{"compound": "Ti-V-Cr compound TiV₂Cr", "space_group": "P4/mmm", "system": "(110)-oriented surface, film thickness 8.3 Å", "method": "HSE06 hybrid DFT", "density of states within about 0.2 eV of the Fermi level [states/eV per atom]": 0.684}
{"compound": "Ta-Nb-W compound TaNb₂W₃", "space_group": "P4/mmm", "system": "(110)-oriented surface, film thickness 6.8 Å", "method": "r²SCAN+SOC", "density of states within about 0.2 eV of the Fermi level [states/eV per atom]": 0.901}
{"compound": "Y-Sc compound Y₃Sc₇", "space_group": "C2/m", "system": "(010)-oriented surface, film thickness 9.4 Å", "method": "DFT (PBEsol)", "work function [eV]": 2.88}
{"compound": "indium palladium antimonide InPd₄Sb₃", "space_group": "Imm2", "method": "N12", "theoretical band gap [eV]": 0.00}
{"compound": "potassium sodium iridium hydride K₂NaIrH₆", "space_group": "Fm3̄m", "system": "(110)-oriented surface, film thickness 11.3 Å", "method": "DFT (PBEsol)", "ionization potential [eV]": 4.18}
{"compound": "tantalum molybdenum rhenium selenide TaMo₂ReSe₈", "space_group": "Pmm2", "system": "neutral Se-site vacancy (next to 1 Mo and 2 Ta), 24-site supercell", "method": "PBEsol+DMFT", "largest lasting moment of a d shell in the paramagnet [μB]": 0.241, "largest instantaneous moment of a d shell [μB]": 1.795}
{"compound": "cesium vanadium fluoride Cs₂VF₄", "space_group": "I4/mmm", "system": "(001)-oriented surface, film thickness 7.3 Å", "method": "vdW-DF-C09", "remark": "not the ground state", "largest spin moment on one atom [μB]": 2.698}
{"compound": "Sc-Zr-In compound ScZr₄In", "space_group": "Cmmm", "system": "(010)-oriented surface, film thickness 21.2 Å", "method": "DFT-LDA", "remark": "doubtful: it includes the strain energy of another functional's geometry", "surface energy [J/m2]": 2.15}